First-principles data

Q: What does r2SCAN+U+rVV10 give for Ta₂VF₁₂ in P-1?
A: The electron effective mass parallel to the layers is 26 m_e, the electron density-of-states effective mass is 14 m_e, the Nc at 300 K is 1.3e+21 per cm³, the CB1–CB2 separation within the CBM spin channel is 0.03 eV, the energy of the opposite-spin conduction band minimum above the CBM is 0.02 eV and the hole effective mass mh* is 34 m_e.

Task: estimate the r2SCAN+rVV10 result for Lu(OH)₂Br in P2₁/m.
Answer: electron effective mass parallel to the layers 1.2 m_e, electron density-of-states effective mass 1.2 m_e, Nc at 300 K 3.2e+19 per cm³, energy separation to the next conduction band 0.36 eV, hole effective mass mh* 2.1 m_e and intralayer hole effective mass 1.6 m_e

Q: What does r2SCAN+rVV10 give for CuCrP2S6 in P21/c?
A: The electron effective mass parallel to the layers is 5.5 m_e, the electron density-of-states effective mass is 5.9 m_e, the Nc at 300 K is 3.6e+20 per cm³, the CB1–CB2 separation within the CBM spin channel is 0.00 eV, the hole effective mass mh* is 2.2 m_e and the intralayer hole effective mass is 1.5 m_e.

Q: What does r2SCAN+rVV10 give for TlTcCl₄ in P-1?
A: The electron effective mass parallel to the layers is 2.3 m_e, the electron density-of-states effective mass is 2.4 m_e, the Nc at 300 K is 9.5e+19 per cm³, the CB1–CB2 separation within the CBM spin channel is 0.06 eV, the hole effective mass mh* is 3.2 m_e and the intralayer hole effective mass is 3.1 m_e.

Q: What does r2SCAN+rVV10 give for Tb(HSeO₃)(SeO₃)·2H₂O in P2₁2₁2₁?
A: The electron effective mass parallel to the layers is 5.3 m_e, the electron density-of-states effective mass is 7.5 m_e, the Nc at 300 K is 5.2e+20 per cm³, the energy separation to the next conduction band is 0.00 eV, the hole effective mass mh* is 6.5 m_e and the intralayer hole effective mass is 4.5 m_e.

Task: estimate the r2SCAN+rVV10 result for C₃H₆BiN₉O in P2₁/c.
Answer: electron effective mass parallel to the layers 1.9 m_e, electron density-of-states effective mass 5.0 m_e, Nc at 300 K 2.8e+20 per cm³, energy separation to the next conduction band 0.00 eV, hole effective mass mh* 4.1 m_e and intralayer hole effective mass 2.8 m_e

Task: estimate the r2SCAN+rVV10 result for lutetium thiophosphate in P2₁/c.
Answer: electron effective mass parallel to the layers 0.87 m_e, electron density-of-states effective mass 1.0 m_e, Nc at 300 K 2.6e+19 per cm³, energy separation to the next conduction band 0.19 eV, hole effective mass mh* 1.6 m_e and intralayer hole effective mass 1.2 m_e

Task: estimate the r2SCAN+rVV10 result for ZrSnS₃ in P2₁/m.
Answer: electron effective mass parallel to the layers 0.78 m_e, electron density-of-states effective mass 1.3 m_e, Nc at 300 K 3.5e+19 per cm³, energy separation to the next conduction band 0.32 eV, hole effective mass mh* 0.44 m_e and intralayer hole effective mass 0.35 m_e

Q: What does r2SCAN+rVV10 give for AlHTe in P1?
A: The electron effective mass parallel to the layers is 0.43 m_e, the electron density-of-states effective mass is 1.7 m_e, the Nc at 300 K is 5.6e+19 per cm³, the energy separation to the next conduction band is 0.35 eV, the hole effective mass mh* is 2.7 m_e and the intralayer hole effective mass is 3.0 m_e.

Q: What does r2SCAN+rVV10 give for Li(NH₃)At in P2₁?
A: The electron effective mass parallel to the layers is 0.33 m_e, the electron density-of-states effective mass is 0.31 m_e, the Nc at 300 K is 4.4e+18 per cm³, the energy separation to the next conduction band is 1.27 eV, the hole effective mass mh* is 1.5 m_e and the intralayer hole effective mass is 1.1 m_e.

Q: What does r2SCAN+U+rVV10 give for SrNi₂Te₃O₈Cl₂ in P2₁/c?
A: The electron effective mass parallel to the layers is 8.1 m_e, the electron density-of-states effective mass is 4.8 m_e, the Nc at 300 K is 2.6e+20 per cm³, the CB1–CB2 separation within the CBM spin channel is 0.00 eV, the hole effective mass mh* is 5.7 m_e and the intralayer hole effective mass is 5.7 m_e.

Task: estimate the r2SCAN+rVV10 result for RbSbH₂Br₈ in P-1.
Answer: electron effective mass parallel to the layers 4.4 m_e, electron density-of-states effective mass 4.5 m_e, Nc at 300 K 2.4e+20 per cm³, energy separation to the next conduction band 3.30 eV, hole effective mass mh* 2.7 m_e and intralayer hole effective mass 3.5 m_e